At the r2SCAN level, an O atom (bonded to 1 In and 3 Zn; 3.42 Å from the defect) at an O vacancy (charge +2; the missing O was bonded to 4 Zn; nearest metals Zn at 2.3 Å, Zn at 2.4 Å, Zn at 2.4 Å, Zn at 3.3 Å and Zn at 3.4 Å) in glassy InGaZnO4 (remark: such values missed their lab check; a learned potential made the glass) shows a quadrupole coupling C_Q of ¹⁷O of 3.73 MHz and a field-gradient asymmetry η of 0.70.
According to HSE06, H at an interstitial site (H_i) in cubic Sc2O3 (Ia-3, #206) (spin magnetic moments of 0 and 1 μB in charge states +1 and 0, respectively) (remark: one charge is never the lowest (negative U); from an extrapolated curve; such values missed their lab check) has a relaxation energy (charge 0, from the geometry of charge +1) of 3.50 eV.
According to HSE06 on r2SCAN geometries, an O atom (bonded to 1 In and 3 Zn; 3.09 Å from the defect) at an O vacancy (charge +2; the missing O was bonded to 2 In and 2 Zn; nearest metals Zn at 2.0 Å, In at 2.4 Å, Zn at 2.6 Å, In at 2.9 Å and Zn at 3.3 Å) in amorphous indium zinc oxide with an atomic In:Zn ratio of 1:5 (remark: such values missed their lab check; a learned potential made the glass) has a quadrupole coupling C_Q of ¹⁷O of 2.35 MHz.
According to RPBE//r2SCAN+rVV10, the etch step (*O)2SiF2 + HCOOH(g) → (*O)SiF2(OCHO) + *OH (HCOOH breaking the Si-O back bond; once the site has reacted with 1 HF) on hydroxylated (101) face of α-cristobalite (SiO2) bearing 4.9 Q³ silanols per nm² (in-plane cell area of 1.63 nm²) (remark: r2SCAN+rVV10 missed its lab check on barriers; a higher saddle may lie on the way) has a transition-state energy (relative to the separated reactants) of 0.98 eV and a reverse barrier of 0.20 eV.
According to HSE06 on r2SCAN geometries, an ordered alloy formed by replacing 1 out of every 16 Ge atoms with Al in Ge (Fd-3m, #227) (cell formula Ge15Al, SG F-43m, charge 0, shear plane (111), shear direction [11-2], other σ_ij = 0) (remark: on a coarse k-mesh that may miss the band edges) has a band gap (from the highest filled to the lowest empty level, so zero if the guest adds carriers, at r2SCAN's highest stress) of 0.00 eV.
According to RPBE, TiAl (P4/mmm) (L10 structure, in biaxial tension in (110), equal strains in the plane, free along its normal) (remark: past the first instability in r2SCAN) has a mean in-plane true stress (at 18% biaxial strain) of 19.5 GPa, a mean in-plane true stress (at 20% biaxial strain) of 19.8 GPa, a mean in-plane true stress (at 22% biaxial strain) of 19.9 GPa, a mean in-plane true stress (at 24% biaxial strain) of 19.8 GPa and a mean in-plane true stress (at 26% biaxial strain) of 19.5 GPa.
At the rev-vdW-DF2 level, Co(acac)3 adsorbed on Co/Si-terminated CoSi(100) precovered with 3.8 I per nm² (1.56 nm² cell, acac: acetylacetonate) (remark: this method missed its lab check on clean surfaces; the search may have missed a lower arrangement of the layer) shows an adsorption energy (negative if bound) of -1.34 eV and a change in adsorption energy from the clean surface (positive if weaker) of 0.83 eV.
According to ωB97M-V/SMD//B3LYP-D4, the aqueous cleavage of the Si-O bond of SiF3-OAl(OH)3⁻ (a cluster model of a silicate of Al) by HF with H3O⁺ (3 further explicit waters, etchant at 1 mol/L, its parts already together, associative path) (remark: this method missed its lab check; the metal has fewer neighbors than in many solids, so may react far more easily than its film; the metal may hold too few waters; forms with a further bridge, which can be much lower, were left out) has a gas-phase electronic part of the Gibbs energy barrier at 25 °C of 7.3 kJ/mol, a continuum solvation part of the Gibbs energy barrier at 25 °C of 39.4 kJ/mol, a zero-point part of the Gibbs energy barrier at 25 °C of -2.8 kJ/mol, a thermal enthalpy part of the Gibbs energy barrier at 25 °C of 1.0 kJ/mol and an entropic (-TΔS) part of the Gibbs energy barrier at 25 °C of -3.3 kJ/mol.
According to harmonic transition-state theory on optB88-vdW//rev-vdW-DF2, the reaction AlH(CH3)2* → Al(CH3)2* + H* on Al-terminated Al3Ti(110) precovered with 8.6 Br per nm² (1.4 nm² cell) (remark: the same calculation in rev-vdW-DF2 missed its lab check on clean surfaces' barriers; the layer has a lower arrangement that the search missed; the surface itself rearranges; counts from the reactant's rearranged layer; may include a further rebuilding of the surface; a lower path, on which other bonds change too, may exist; any barrier to entering the layer is left out) has a log10 of the reaction probability per collision from the gas (300 °C, if the layer doesn't block it) of -0.5.
According to rev-vdW-DF2, the reaction SiH2I2* → SiH2I* + I* on Si-terminated MnP-type RhSi(011) (axes b < a < c) precovered with 4.4 CH2CHCH2 per nm² (A = 1.58 nm²) (remark: the layer rearranges into a higher form than its reference, and a lower one may exist; a lower path may have been missed; the saddle is mainly another motion than the bond's breaking) has a I-Si distance in the transition state (breaking bond) of 2.55 Å, a magnitude of the transition state's imaginary frequency (rigid slab) of 47 cm-1, a net Bader charge on the adsorbate in the transition state of -0.09 e and a zero-point correction to the forward barrier of -0.06 eV.
According to r2SCAN, a Ga atom (neighbours O at 1.88, 1.91, 1.96, 2.01 and 2.04 Å; nearest metal Ga at 2.86 Å; 4.31 Å from the defect) at an O vacancy (charge +1; the missing O was bonded to 2 Ga and 1 Zn; nearest metals Ga at 1.8 Å, Zn at 1.9 Å, Ga at 2.2 Å, Ga at 2.7 Å and Zn at 3.3 Å) in amorphous gallium zinc oxide with an atomic Ga:Zn ratio of 2:1 (remark: a learned potential made the glass; this form is never the stable one in HSE06) has a net s spin on the atom (in its PAW sphere) of 0.005 electrons, a net p spin on the atom (in its PAW sphere) of 0.004 electrons and a net d spin on the atom (in its PAW sphere) of 0.001 electrons.
At the r2SCAN ΔSCF on r2SCAN+rVV10 geometries level, a surface N atom (bonded to 2 Ta, and to Si of the adsorbate; 1.2 Å above the adsorbate-free surface's top heavy atom) beside reacted SiCl2 (split into ClSi (on N and Ta) and Cl (on Ta)) on clean, distorted cubic TaN(100) surface (adsorbate coverage of 0.65 per nm²) (remark: its lab check passed, but had no case like this; the thin slab distorts; the surface is metastable, as it has a lower form; includes a rearrangement of the slab; the slab is probably too thin, so it may be 0.4 eV off; other products may be lower) shows a core-level N 1s binding energy (from the Fermi level, calibrated to one measured line) of 396.19 eV, a core-level N 1s binding-energy shift (relative to the substrate's own line) of -2.23 eV, an initial-state part of the N 1s shift (relative to the substrate's own line) of -2.43 eV and a final-state (screening) part of the N 1s shift (relative to the substrate's own line) of 0.20 eV.
At the rev-vdW-DF2 level, the surface reaction HCOOH* → HCOO* + H* on the (211) face of iridium at an initial methylcyclopentadienyl (MeCp) coverage of 1.6 nm⁻² (A = 1.82 nm²) shows a O-H distance in the transition state (breaking bond) of 1.31 Å, a magnitude of the transition state's imaginary frequency (rigid slab) of 726 cm-1, a net Bader charge on the adsorbate in the transition state of -0.24 e and a zero-point correction to the forward barrier of -0.17 eV.
According to PBEsol on rescaled r2SCAN geometries, the Si-C pair (Si on Cu's site and interstitial C) in CuAl2 (I4/mcm) (θ phase structure, 96-site supercell, 3.22 Å apart, sharing no host neighbours, C beside 4 Al) (remark: not checked against measurements; the lone Si has another site of nearly the same energy; may not be converged with the k-mesh) has a binding energy (positive if they attract) of 0.003 eV.
According to r2SCAN on r2SCAN+rVV10 geometries, a C atom (in C3H7AlO; bonded to H, O and 2 C) of the adsorbed product of the step O-H* + O-AlMe(OiPr)* → (O)2Al(OiPr)* + CH4 (earlier: AlMe2(OiPr) monomer binds at O-H and loses Me as CH4) on hydroxylated hexagonal La2O3(0001), with 10.0 OH per nm² (coverage 0.83 per nm²) (remark: one of several forms of this termination; the surface is metastable, as it has a lower form; the product may have lower forms; a little less sure, as it converged slowly) has a Bader charge of C (with the core hole, counting its charge) of -0.51 e and an adsorbate's gain of Bader electrons with the core hole (which overstates the charge transfer) of 0.11.
According to r2SCAN molecular dynamics, the recoil ejection of F from the surface of TiN(111), with a full layer of F in the places of the next N (0.93 nm² slab at 0 K, F launched at 7.286 eV along the outward normal from 0.02 Å below the top atom, 3 bonds to substrate Ti, single run) has a force pulling the F back (at 6.41 fs) of 2.98 eV/Å, a force pulling the F back (at 13.59 fs) of 2.91 eV/Å, a force pulling the F back (at 20.55 fs) of 2.33 eV/Å, a force pulling the F back (at 30.39 fs) of 1.64 eV/Å, a force pulling the F back (at 42.17 fs) of 0.92 eV/Å and a force pulling the F back (at 53.34 fs) of 0.54 eV/Å.
According to HSE06, Te on O's site in α-Al2O3 (R-3c) (net spin 1 μB at charge +3 and 0 μB at charge +2, in a metastable form at charge +3) (remark: one charge is never the lowest (negative U); such values missed their lab check) has a relaxation energy (charge +3, from the geometry of charge +2) of 1.24 eV, a Huang Rhys factor (charge +3, from the geometry of charge +2) of 26, an effective phonon energy (charge +3, along the +3/+2 configuration coordinate) of 38 meV, a relaxation energy (charge +2, from the geometry of charge +3) of 1.40 eV, a Huang Rhys factor (charge +2, from the geometry of charge +3) of 29 and an effective phonon energy (charge +2, along the +3/+2 configuration coordinate) of 40 meV.
According to HSE06 ΔSCF on r2SCAN geometries, a Ga atom (neighbours O at 1.85, 1.85, 1.87 and 1.88 Å; nearest metal Ga at 2.85 Å; 2.23 Å from the defect) at an O vacancy (charge +2; the missing O was bonded to 3 Ga; nearest metals Ga at 2.2 Å, Ga at 2.5 Å, Ga at 2.5 Å, Ga at 3.0 Å and Ga at 3.6 Å) in glassy Ga2O3 (remark: not checked against measurements; a learned potential made the glass; without the cell's charged background, about 0.2 eV higher per unit of positive charge) has a core-level Ga 2p binding-energy shift (relative to its element's mean in the defect-free film) of 0.71 eV.
At the rev-vdW-DF2 level, the reaction Mo((CH3)3CN)2Cl2* → Mo(CH3C(CH2)(CH3)N)((CH3)3CN)Cl2* + H* on Mo(110) precovered with 9.1 NH per nm² (A = 1.75 nm²) (remark: the layer has a lower arrangement that the search missed; the layer rearranges into a higher form than its reference, and a lower one may exist) shows a C-H distance in the transition state (breaking bond) of 1.53 Å, a magnitude of the transition state's imaginary frequency (rigid slab) of 923 cm-1, a net Bader charge on the adsorbate in the transition state of -1.95 e and a zero-point correction to the forward barrier of -0.15 eV.
According to LC-ωPBE-D3(BJ)/SMD//B3LYP-D4, the aqueous cleavage of the Si-Ge bond of SiH3-GeH3 (a cluster model of SiGe) by NH2O⁻ (3 further explicit waters, etchant at 1 mol/L, associative path) (remark: this method missed its lab check; ωB97M-V's barriers for Ge and SiGe are far above those from measured etch rates) has a Gibbs energy barrier at 25 °C (largest rise from the reactants or any minimum reached first) of 57.8 kJ/mol and a log10 of the Eyring rate per bond in s⁻¹ (25 °C, 1 mol/L of etchant) of 2.7.
According to transition-state theory with Eckart tunneling on PW6B95-D3(BJ)//ωB97X-D3(BJ), the gas-phase ligand exchange NbCl5 + GeH4 → NbHCl4 + GeH3Cl (remark: not checked against measurements) has a log10 of the rate constant in cm³ molecule⁻¹ s⁻¹ (100 °C, high-pressure limit) of -24.8, a log10 of the rate constant in cm³ molecule⁻¹ s⁻¹ (200 °C, high-pressure limit) of -22.3, a log10 of the rate constant in cm³ molecule⁻¹ s⁻¹ (300 °C, high-pressure limit) of -20.7 and a log10 of the rate constant in cm³ molecule⁻¹ s⁻¹ (400 °C, high-pressure limit) of -19.5.
According to PBEsol ΔSCF on r2SCAN geometries, substitutional Zn adjacent to substitutional Pt (Zn_Si–Pt_Si) in diamond cubic Si (charge 0, atom: Zn with 3 Si at 2.35 Å and 1 Pt at 2.48 Å, part of the defect) (remark: such values missed their lab check, which had only other elements; one k-point can split like atoms by about 0.3 eV) has a core-level Zn 2p binding-energy shift (relative to Zn on Si's site at charge -2) of 1.10 eV.
According to PBEsol on rescaled r2SCAN geometries, oxygen trapped by the nitrogen vacancy in Nb4N3 (I4/mmm, #139) (energetically preferred N site, 6 Nb in the coordination shell of O) (remark: not checked against measurements; the lowest interstitial has a host atom off its site, which may take a high barrier to reach; in the undisturbed crystal it would dissolve less, bind to vacancies more strongly and perhaps move faster) has a binding energy of interstitial O to the vacancy (positive if they attract, without zero-point energy) of 1.16 eV and a binding energy of interstitial O to the vacancy (positive if they attract, with zero-point energy from r2SCAN) of 1.16 eV.
According to optB88-vdW//rev-vdW-DF2, SiH2F on Pt(111) (remark: the same calculation in rev-vdW-DF2 missed its lab check) has a formation energy (against HF(g), SiH4(g) and H2(g)) of -2.52 eV.